Simulation summary

Cs3Sr2PbCl9 (P-3m1) was studied in r2SCAN+D3(BJ) (remark: doubtful: it includes the strain energy of another functional's geometry), where its formation energy referenced to the Pm-3m phases of CsPbCl3 and CsSrCl3 equals 4.814 meV/atom.